Calculated properties

MoTi₂Se₆ (space group No. 12) was studied in PET-OMAD-S (machine-learned potential) (remark: doubtful: it includes the strain energy of another functional's geometry), where its formation energy per atom equals -0.91 eV per atom.
Within revPBE, MgY2Te4 (space group P-6m2) (+2% biaxial strain in the (0001) plane) is found to have a hole effective mass (harmonic mean over directions) of 0.822 m_0, an energy difference ΔE with respect to the unstrained lattice of 5.150 meV/atom and an avg. in-plane stress (+ = tension) of 0.974 GPa.